Crystal, Case, Theory, Remark, Oxygen-17 quadrupolar coupling C_Q [MHz]
InGaZnO4 with an amorphous structure, "O atom (bonded to 1 Ga and 3 Zn at 1.81 to 2.17 Å), defect-free, quenched sample 4", r²SCAN with semicore states, such values missed their lab check; a learned potential made the glass, 2.28